DFT results

| crystal | space group | functional | mean radius of the first coordination shell around the tellurium site [Å] |
|---|---|---|---|
| BaPd₂Te₄ | P2₁/m | HSE06 hybrid DFT | 2.645 |
| C16H8F2N2Te2 | P21/c | rVV10 | 2.123 |
| NaHTe | P21/m | DFT (PBEsol) | 1.689 |
| C2HgN2Te2 | C2/m | HSE06+D3 | 2.025 |
| C₄H₈N₂Te₄ | C2/m | r2SCAN+D3(BJ) | 2.105 |
| SnGa₄Te₇ | Pc | r2SCAN meta-GGA | 2.641 |
| Te₂I | C2/m | rev-vdW-DF2 | 2.984 |
| C₃H₆Te | P2₁/c | r2SCAN+D3(BJ) | 1.988 |
| KMgCuTe₂ | P2/c | DFT (PBEsol) | 2.422 |
| C₁₀H₁₆N₂O₃Te₄ | C2/c | r2SCAN+D3(BJ) | 2.067 |
| C₈H₁₈N₂Te₄ | C2/m | r2SCAN+D3(BJ) | 2.046 |
| CdSbTe₂Cl | C2/m | HSE06 hybrid DFT | 3.029 |
| C₂N₂Te₄ | P2₁/c | rVV10 | 2.556 |